r2SCAN+rVV10 run on Ba4PbSn3O12 [Im-3m], tin-site chromium, 1 out of 6 finished: M_tot per cell = 2 μ_B, maximum local spin moment = 1.869 μ_B